At the PET-OMAD-S+D3(BJ) (machine-learned potential) level, ordered KCl0.5I0.5 (C2/m) shows an atomic volume of 34 Å3/atom. At the r2SCAN meta-GGA level, a 2D form of HgGeSe2 (2L, θ = 180°, Se-over-hollow registry) shows a DOS within ~0.2 eV of EF of 0.172 states/eV per atom. According to HSE06 hybrid DFT, a sheet of MoSSe (two layers, turned 180°, Se over S) has a calculated direct band gap of 1.488 eV. At the rev-vdW-DF2 level, a 2D form of CdBr2 (bilayer, 0° twist, Br over deeper-lying Br) shows a calculated direct band gap of 2.918 eV. According to r2SCAN meta-GGA, CdMg3Se2S2 (Cm) ((1,1) superlattice) has an atomic volume of 25 Å3/atom. At the DFT (PBEsol) level, MgCdPbZnTe4 (Cm) ((2,2) superlattice) shows an E_form of -0.4 eV atom⁻¹. At the DFT (PBEsol) level, MnCrNi2As2 (Pm) (2 + 2 superlattice) shows an E_form of -0.2 eV atom⁻¹. At the DFT (PBEsol) level, HfVO4 (Cmmm) (1 + 1 superlattice) shows an atomic volume of 11 Å3/atom. At the r2SCAN meta-GGA level, CdZnSeTe (R3m) (remark: doubtful: it includes the strain energy of another functional's geometry) shows an E_form of -0.7 eV atom⁻¹. According to DFT (PBE), a 2D form of GeBi2Te4 (bilayer, 0° twist, Te over deeper-lying Te) has a calculated direct band gap of 0.696 eV. At the rev-vdW-DF2 level, ReMoSSeTe2 (P3m1) (1 + 1 superlattice) shows an E_form of -0.3 eV atom⁻¹. At the revPBE level, Ru2NiPtGeSi3 (Pm) ((2,2) superlattice) (remark: doubtful: it includes the strain energy of another functional's geometry) shows an E_form of -0.5 eV atom⁻¹.